Computed values

compound; case; method; remark; result
low-density a-InGaZnO₄ model with ρ = 5.53 g·cm⁻³; "Ga atom (bonded to 4 O; 2.48 Å from the defect) at an O vacancy (charge 0; the missing O was bonded to 1 In and 2 Ga; nearest metals Ga at 1.6 Å, In at 1.7 Å, Ga at 2.5 Å, Zn at 3.0 Å and Ga at 3.5 Å)"; LAK on r²SCAN geometries; "such values missed their lab check; a learned potential made the glass"; ⁷¹Ga quadrupolar coupling constant C_Q 19.0 MHz
single Ir atom adsorbed on the pristine β-Si₃N₄(0001) surface; adsorption only, no surface reaction; GGA-PBEsol; "the same calculation in r2SCAN+rVV10 missed its lab check; the surface is metastable, as it has a lower form"; binding energy relative to the free atom (positive = bound) 6.86 eV
4 ML WS₂ film with layer sequence (AbA)(CaC)(BcB)(CbC); anion positions in capital letters, lowest atomic plane first; rev-vdW-DF2; not checked against measurements; "site-averaged electrostatic potential difference φ_2 − φ_1 (layers indexed bottom to top) 68.8 mV; site-averaged electrostatic potential difference φ_3 − φ_2 (layers indexed bottom to top) 60.6 mV; site-averaged electrostatic potential difference φ_4 − φ_3 (layers indexed bottom to top) -8.3 mV"
clean Au(100) surface after uptake of 17.8 Br atoms/nm²; reaction 1/2 Br2(g) → Br(surface), 1.34 nm² supercell; r²SCAN+rVV10; "this method missed its lab check; a rebuilt layer, which a real surface needn't reach"; "mean differential reaction energy over the range from zero to this coverage -0.73 eV; average reaction energy from 11.9 per nm² to this coverage -0.37 eV"